PtTe2, sheet
functional: LDA
CBM depth below vacuum: 4.26 eV

Co3PbN (space group Pm-3m)
functional: GGA-PBEsol
calculated energy band gap: 0.00 eV